DFT results

We ran RPBE on the (001) surface of Y2SbSe [P4/mmm] and found that its DFT (RPBE) adsorption energy for O* is -1.33 eV.